{"formula": "the aqueous cleavage of the Ga-O bond of Ga(OH)2(H2O)-OIn(OH)2(H2O) (a cluster model of an oxide of In, Ga, Zn or Sn, such as IGZO or ITO) by HF2⁻", "case": "3 further explicit waters, etchant at 1 mol/L, a path on which the metal first binds the new group", "xc": "LC-ωPBE-D3(BJ)/SMD//B3LYP-D4", "remark": "this method missed its lab check; the change with temperature is unreliable; rough, as its top isn't a saddle; the metal has fewer neighbors than in many solids, so may react far more easily than its film; the metal may hold too few waters; ωB97M-V's barriers on metals are below measured ones; forms with a further bridge, which can be much lower, were left out", "log₁₀(k_TST/s⁻¹) per bond (80 °C, [etchant] = 1 M)": 8.5}
{"formula": "Be-Ge co-doped wurtzite GaN with 8.33% Be and 8.33% Ge on the cation sites", "case": "zero stress, single Ga40Be4Ge4N48 SQS, homogeneous polarization switching via the nonpolar h-BN-like phase", "xc": "LDA", "remark": "the same calculation in r2SCAN+rVV10 missed its lab check; real films switch at far lower fields", "homogeneous-switching coercive field from the path's steepest slope, forward [MV/cm]": 36.3, "intrinsic coercive field from the maximum slope of the switching path, backward [MV/cm]": 36.1}
{"formula": "W substituting for Ru at the RuAl(110)/Ta-terminated WC-type TaN(0001) coincidence interface", "case": "area per solute 1.51 nm², supercell with 6:10 surface cells, rotation angle 24.7°, in-plane strains in TaN of 1.6% and -0.5%", "xc": "RPBE", "remark": "the same calculation in r2SCAN missed its lab check; an idealized interface, with no sites tried inside the TaN; the conductor would break within itself first", "change in ideal work of separation per segregant atom, Rice-Wang thermodynamic model, segregant on the TaN fracture surface (negative if embrittling) [eV]": 0.78}
{"formula": "C-type Y2O3", "case": "F_{O}–Zr_{Y} complex, charge +1, spin 1/2, on the Y site with 6 O at a mean 2.28 Å, about C1 symmetry, nucleus: Y with 6 O at 2.24 to 2.33 Å, 3.62 Å from the atom with the most spin", "xc": "PBEsol on HSE06 geometries", "remark": "hardly checked against measurements for such a metal; the isotropic part lacks core polarization", "⁸⁹Y isotropic hyperfine coupling constant [MHz]": -4.64, "⁸⁹Y dipolar hyperfine coupling constant T (A∥ = A_iso + 2T) [MHz]": -1.48}